We ran r2SCAN on Ba2Au3Ga in Fmmm and found that its electrons per atom (filled shells, Ba 5p) is 6.0, its band centre from the Fermi level (filled shells, Ba 5p) is -13.85 eV, its electrons per atom (filled shells, Au 5d) is 9.8, its band centre from the Fermi level (filled shells, Au 5d) is -4.52 eV, its electrons per atom (filled shells, Ga 4s) is 1.6 and its band centre from the Fermi level (filled shells, Ga 4s) is -6.12 eV.
When YPt3Ga2 in P63/mmc is calculated with r2SCAN, the electrons per atom (filled shells, Y 4d) is 2.0, the band centre from the Fermi level (filled shells, Y 4d) is -3.22 eV, the electrons per atom (filled shells, Pt 5d) is 9.0, the band centre from the Fermi level (filled shells, Pt 5d) is -3.81 eV, the electrons per atom (filled shells, Ga 4s) is 1.1 and the band centre from the Fermi level (filled shells, Ga 4s) is -7.50 eV.
We ran r2SCAN+rVV10 on NaAg2SbCl6 in R3 and found that its electrons per atom (filled shells, Ag 4d) is 9.9, its band centre from the valence band top (filled shells, Ag 4d) is -1.66 eV, its electrons per atom (filled shells, Sb 5s) is 2.0, its band centre from the valence band top (filled shells, Sb 5s) is -7.33 eV, its electrons per atom (filled shells, Sb 5p) is 1.9 and its electrons per atom (filled shells, Cl 3p) is 5.5.
When ordered SrMg0.25Zn0.75 in Pmm2 is calculated with r2SCAN, the electrons per atom (filled shells, Zn 3d) is 10 and the band centre from the Fermi level (filled shells, Zn 3d) is -7.29 eV.